{"formula": "non-crystalline In–Ga–Zn oxide with [In]:[Ga]:[Zn] = 1:4:1", "case": "O atom (bonded to 2 Ga and 1 Zn; 2.68 Å from the defect) at an O vacancy holding one H (charge +1; as H on metal; the missing O was bonded to 1 In and 2 Ga; nearest metals Zn at 2.0 Å, In at 2.3 Å, Ga at 2.7 Å, Ga at 3.1 Å and Ga at 3.4 Å)", "xc": "HSE06 on r2SCAN geometries", "remark": "such values missed their lab check; a learned potential made the glass; includes a lasting rearrangement of the glass", "NQCC C_Q for ¹⁷O [MHz]": 6.41}
{"formula": "non-crystalline In–Ga–Zn oxide with [In]:[Ga]:[Zn] = 2:1:1", "case": "O atom (bonded to 1 In, 1 Ga and 1 Zn; 2.66 Å from the defect) at an O vacancy holding two H (charge +2; as one H on metal and a hydroxyl; the missing O was bonded to 2 Ga and 1 Zn; nearest metals Ga at 1.8 Å, Ga at 1.9 Å, Zn at 2.1 Å, Ga at 2.5 Å and Ga at 3.7 Å)", "xc": "HSE06 on r2SCAN geometries", "remark": "such values missed their lab check; a learned potential made the glass", "NQCC C_Q for ¹⁷O [MHz]": 5.74}
{"formula": "amorphous In-Ga-Zn oxide (In:Ga:Zn = 2:1:2)", "case": "O atom (bonded to 1 In and 3 Zn at 2.00 to 2.09 Å), defect-free, quenched sample 3", "xc": "HSE06 on r2SCAN geometries", "remark": "such values missed their lab check; a learned potential made the glass", "NQCC C_Q for ¹⁷O [MHz]": 1.58}
{"formula": "InGaZnO4 quenched into the amorphous state at 270 K ps⁻¹", "case": "O atom (bonded to 2 Ga and 1 Zn; 2.39 Å from the defect) at interstitial H (charge -1; as H on metal; nearest metals Ga at 1.8 Å, Zn at 1.8 Å, Zn at 2.0 Å, Ga at 2.7 Å and In at 3.5 Å)", "xc": "r²SCAN", "remark": "such values missed their lab check; a learned potential made the glass; usually not the lowest form at this charge", "NQCC C_Q for ¹⁷O [MHz]": 4.41, "EFG tensor asymmetry": 0.79}
{"formula": "non-crystalline In–Ga–Zn oxide with [In]:[Ga]:[Zn] = 3:1:2", "case": "O atom (bonded to 2 Ga and 1 Zn; 3.24 Å from the defect) at an O vacancy (charge +2; the missing O was bonded to 2 In and 1 Ga; nearest metals Ga at 2.4 Å, In at 2.6 Å, Ga at 3.2 Å, In at 3.3 Å and Zn at 3.4 Å)", "xc": "LAK on r2SCAN geometries", "remark": "such values missed their lab check; a learned potential made the glass", "NQCC C_Q for ¹⁷O [MHz]": 5.38}
{"formula": "non-crystalline In–Ga–Zn oxide with [In]:[Ga]:[Zn] = 4:1:1", "case": "O atom (bonded to 2 In and 1 Ga at 1.86 to 2.12 Å), pristine, quenched model 1", "xc": "LAK on r2SCAN geometries", "remark": "such values missed their lab check; a learned potential made the glass", "NQCC C_Q for ¹⁷O [MHz]": 4.66}
{"formula": "amorphous In-Ga-Zn oxide (In:Ga:Zn = 2:2:1)", "case": "O atom (bonded to 3 In and 1 Zn at 2.06 to 2.29 Å), defect-free, quenched sample 3", "xc": "r2SCAN with semicore states", "remark": "such values missed their lab check; a learned potential made the glass", "NQCC C_Q for ¹⁷O [MHz]": 1.98}
{"formula": "amorphous Ga2O3", "case": "O atom (bonded to 3 Ga; to 4 Ga without the defect; 2.79 Å from the defect) at interstitial H (charge +1; as a hydroxyl; nearest metals Ga at 2.5 Å, Ga at 2.7 Å, Ga at 2.8 Å, Ga at 2.8 Å and Ga at 2.8 Å)", "xc": "LAK on r2SCAN geometries", "remark": "such values missed their lab check; a learned potential made the glass; the sign means little, as η is near 1", "NQCC C_Q for ¹⁷O [MHz]": 3.88}
{"formula": "non-crystalline In–Ga–Zn oxide with [In]:[Ga]:[Zn] = 5:1:3", "case": "O atom (bonded to 2 In and 2 Zn; 3.33 Å from the defect) at interstitial H (charge +1; as a hydroxyl; nearest metals In at 2.3 Å, In at 2.5 Å, In at 2.6 Å, Ga at 2.6 Å and In at 3.2 Å)", "xc": "r²SCAN", "remark": "such values missed their lab check; a learned potential made the glass", "NQCC C_Q for ¹⁷O [MHz]": -2.77, "EFG tensor asymmetry": 0.55}
{"formula": "amorphous In-Ga-Zn oxide (In:Ga:Zn = 2:1:3)", "case": "O atom (bonded to 2 In and 1 Zn; 3.01 Å from the defect) at an O vacancy holding one H (charge +1; as H on metal; the missing O was bonded to 2 In and 1 Zn; nearest metals Zn at 1.8 Å, In at 2.0 Å, In at 2.3 Å, In at 3.3 Å and Zn at 3.5 Å)", "xc": "r²SCAN", "remark": "such values missed their lab check; a learned potential made the glass", "NQCC C_Q for ¹⁷O [MHz]": 5.24, "EFG tensor asymmetry": 0.46}
{"formula": "amorphous ternary oxide containing indium and gallium in a mole ratio of 1 to 1", "case": "O atom (bonded to 2 In and 1 Ga; 3.43 Å from the defect) at interstitial H (charge +1; as a hydroxyl; nearest metals In at 2.7 Å, In at 2.7 Å, In at 2.9 Å, Ga at 2.9 Å and In at 3.0 Å)", "xc": "r²SCAN", "remark": "such values missed their lab check; a learned potential made the glass", "NQCC C_Q for ¹⁷O [MHz]": 4.68, "EFG tensor asymmetry": 0.48}
{"formula": "non-crystalline In–Ga–Zn oxide with [In]:[Ga]:[Zn] = 1:3:6", "case": "O atom (bonded to 1 Ga and 2 Zn; to 1 Ga and 3 Zn without the defect; 3.91 Å from the defect) at interstitial H (charge +1; as a hydroxyl; nearest metals Ga at 2.4 Å, In at 2.6 Å, In at 2.6 Å, Zn at 2.7 Å and Zn at 2.9 Å)", "xc": "LAK on r2SCAN geometries", "remark": "such values missed their lab check; a learned potential made the glass", "NQCC C_Q for ¹⁷O [MHz]": 4.65}